Within DFT (r2SCAN), MgB12H10 (space group Imma) is found to have a G-modulus of 12 GPa and a Young's modulus (Y) of 30 GPa.

NiGeWO6 (space group Pbcn) was studied in r2SCAN+U, where its ΔH_f equals -1.88 eV atom⁻¹.

Within DFT (r2SCAN), Ti2MnIr (space group Pm) is found to have a ΔH_f of -0.46 eV atom⁻¹.

Within BEEF-vdW against the same mixture relaxed again, Co3Si5 (space group R-3m) (compare: mixture) is found to have a formation energy from competing phases (BEEF-vdW) of 23 meV/atom.

NiO (space group P63/mmc) was studied in hybrid DFT (HSE06), where its average altermagnetic splitting ⟨ΔE⟩ from HSE06 equals 0.019 eV.

The (001) surface of Mn4Ni3Al (space group Imm2) was studied in DFT (r2SCAN), where its specific surface energy equals 1.99 J m-2.

HB3O5 (space group P21) was studied in DFT (r2SCAN), where its compression modulus equals 159 GPa.

As measured, PbO2 (Pbcn) has a bulk modulus of 141 GPa (II). scrutinyite (PbO2) was studied in DFT (r2SCAN), where its compression modulus equals 125 GPa.